| Crystal | Symmetry | Theory | M_tot (noncollinear) [μB per formula unit] |
|---|---|---|---|
| Ti5V14O24 | P-3m1 | r2SCAN+U, by a search for non-collinear orders | 0.00 |